rhombohedral Bi₃SbTe₆ (R3m) | r2SCAN+rVV10 | elastic shear modulus 19 GPa | modulus of elasticity 47 GPa